formula; space group; theory; remark; result
TiIrGa₅; P4/mmm; r2SCAN; -; "titanium 3d density of states at the Fermi energy per eV per titanium atom 1.18; iridium 5d density of states at the Fermi energy per eV per iridium atom 0.30; gallium 4s density of states at the Fermi energy per eV per gallium atom 0.060; gallium 4p density of states at the Fermi energy per eV per gallium atom 0.17"
Ti₈O₂N₃; C2/m; r2SCAN; elastically unstable; elastic stiffness C46 -49.7 GPa
Ra₄GdMn₃O₁₂; R3̄m; r²SCAN+U; -; "volume magnetization μ_0M 0.60 T; degree of spin polarisation at the Fermi energy 93 %"
GaCr4Te8; F-43m; r²SCAN+rVV10; -; "Ga 4s orbital occupancy per atom 1.2; occupied Ga 4s band center relative to the Fermi level -7.52 eV; Ga 4p orbital occupancy per atom 1.9; Cr 3d orbital occupancy per atom 4.9; occupied Cr 3d band center relative to the Fermi level -2.07 eV; Te 5s orbital occupancy per atom 1.8"
CeSbTe; Pnma; r²SCAN+rVV10; -; "electric field gradient (EFG) V_zz at antimony nuclei -42.9 ×10²¹ V/m²; asymmetry parameter of the electric field gradient at Sb 0.01; absolute value of eQV_zz/h at the antimony nucleus 563 MHz; highest ν_NQR(Sb) 169 MHz; electric field gradient (EFG) V_zz at tellurium nuclei -3.54 ×10²¹ V/m²; asymmetry parameter of the electric field gradient at Te 0.15"
Nb₄AlC₂As; P6̄m2; r2SCAN; -; electronic density of states at the Fermi level N(E_F) 0.36 per eV per atom
C₆H₁₂N₄O₆; P2₁/c; HSE06; -; theoretical VBM–CBM gap 3.9 eV
MnPd₆Sn; P4/mmm; r2SCAN; -; "⟨q_Bader⟩(Mn) 0.96 e; ⟨q_Bader⟩(Pd) -0.31 e; ⟨q_Bader⟩(Sn) 0.89 e"